Calculated properties

| compound | space group | case | theory | remark | isotropic hyperfine coupling constant a$_{iso}$ for ¹¹⁵In [MHz] | b(¹¹⁵In) (A∥ = a + 2b) [MHz] |
|---|---|---|---|---|---|---|
| bixbyite In2O3 | Ia-3 | Zn on In's site, charge 0, spin 1/2, on the In site with 6 O at a mean 2.19 Å, about C2 symmetry, nucleus: In with 6 O at 2.12 to 2.24 Å, 2.24 Å from the atom with the most spin, mean of 2 alike | hybrid DFT (HSE06) | a lower, rearranged state exists; the isotropic part lacks core polarization | -65.5 | -0.95 |
| indium gallium zinc oxide | P2/m | N$_{O}$-F$_{O}$, Ga and Zn ordered in rows, charge +1, spin 1/2, on the O site with 2 Ga and 2 Zn at a mean 2.03 Å and the O site with 3 In and 1 Zn at a mean 2.12 Å, about Cs symmetry, nucleus: In with 5 O at 2.10 to 2.20 Å and 1 F at 2.30 Å, 3.3 Å from the atom with the most spin | r2SCAN on HSE06 geometries | the isotropic part lacks core polarization | -25.8 | 0.41 |